Simulation summary

r2SCAN meta-GGA predicts that La₂YFeSn (No. 123) has a 5d orbital population per La atom (occupied states) of 2.4, a La 5d-band center vs. EF (occupied states) of -1.85 eV, a 4f orbital population per La atom (occupied states) of 0.3, a La 4f-band center vs. EF (occupied states) of -1.14 eV, a 4d orbital population per Y atom (occupied states) of 1.8 and an Y 4d-band center vs. EF (occupied states) of -1.58 eV.

r2SCAN meta-GGA predicts that Sr₂Ni₃AuSb₄ (No. 115) has a 5p orbital population per Sb atom (occupied states) of 3.9 and a Sb 5p-band center vs. EF (occupied states) of -3.46 eV.

r2SCAN meta-GGA gives BaGaF5 (P212121) a 5p orbital population per Ba atom (occupied states) of 5.9, a VBM-referenced center of mass of the occupied Ba 5p partial DOS of -8.18 eV, a 4s orbital population per Ga atom (occupied states) of 0.4, a VBM-referenced center of mass of the occupied Ga 4s partial DOS of -4.77 eV, a 4p orbital population per Ga atom (occupied states) of 0.6 and a VBM-referenced center of mass of the occupied Ga 4p partial DOS of -2.83 eV.

r²SCAN+rVV10 gives C₂₆H₂₄N₆O₈ (No. 2) a 2p orbital population per N atom (occupied states) of 3.1 and a VBM-referenced center of mass of the occupied N 2p partial DOS of -5.89 eV.

r2SCAN meta-GGA predicts that Sr₂Pd₄Zn₃Ge (No. 115) has a 4d orbital population per Pd atom (occupied states) of 9.6, a Pd 4d-band center vs. EF (occupied states) of -3.17 eV, a 3d orbital population per Zn atom (occupied states) of 10, a Zn 3d-band center vs. EF (occupied states) of -7.30 eV, a 4s orbital population per Ge atom (occupied states) of 1.6 and a Ge 4s-band center vs. EF (occupied states) of -8.63 eV.

r2SCAN meta-GGA predicts that La₄ZnIn (No. 12) has a 5s orbital population per In atom (occupied states) of 1.2, an In 5s-band center vs. EF (occupied states) of -5.40 eV, a 5p orbital population per In atom (occupied states) of 2.0 and an In 5p-band center vs. EF (occupied states) of -1.46 eV.

r2SCAN meta-GGA gives TiFeCoGa (No. 216) a 3d orbital population per Ti atom (occupied states) of 2.9, a VBM-referenced center of mass of the occupied Ti 3d partial DOS of -2.63 eV, a 3d orbital population per Fe atom (occupied states) of 7.0, a VBM-referenced center of mass of the occupied Fe 3d partial DOS of -1.80 eV, a 3d orbital population per Co atom (occupied states) of 7.9 and a VBM-referenced center of mass of the occupied Co 3d partial DOS of -2.28 eV.

r2SCAN meta-GGA predicts that Eu₂Au₃Al₄Si₂ (No. 65) has a 3p orbital population per Al atom (occupied states) of 2.2, an Al 3p-band center vs. EF (occupied states) of -3.68 eV, a 3p orbital population per Si atom (occupied states) of 2.9 and a Si 3p-band center vs. EF (occupied states) of -3.15 eV.

r²SCAN+rVV10 gives Ba₂Sn₄Bi₅ (No. 12) a 6s orbital population per Bi atom (occupied states) of 1.9, a Bi 6s-band center vs. EF (occupied states) of -10.85 eV, a 6p orbital population per Bi atom (occupied states) of 3.3 and a Bi 6p-band center vs. EF (occupied states) of -2.60 eV.

r2SCAN meta-GGA predicts that Li₂ZrAs₂ (No. 164) has a 4d orbital population per Zr atom (occupied states) of 2.8, a 4s orbital population per As atom (occupied states) of 1.6, an As 4s-band center vs. EF (occupied states) of -10.81 eV, a 4p orbital population per As atom (occupied states) of 4.3 and an As 4p-band center vs. EF (occupied states) of -2.71 eV.

r²SCAN+U predicts that Ba₂YCoO₅ (No. 4) has a 2p orbital population per O atom (occupied states) of 5.2 and a VBM-referenced center of mass of the occupied O 2p partial DOS of -1.49 eV.

r²SCAN+U gives SrCaFeO₄ (No. 107) a 3d orbital population per Fe atom (occupied states) of 5.6, a Fe 3d-band center vs. EF (occupied states) of -6.36 eV, a 2p orbital population per O atom (occupied states) of 5.2 and an O 2p-band center vs. EF (occupied states) of -2.85 eV.